According to rev-vdW-DF2, TiCl₄ on clean Ni(100) (molecular adsorption, coverage 1.04 nm⁻²) has a shortest bond from adsorbate Ti to surface Ni of 2.06 Å.
According to vdW-DF2, TiF₄ on clean NiAl(110) (molecular adsorption, coverage 1.08 nm⁻²) has a shortest bond from adsorbate Ti to surface Ni of 2.32 Å.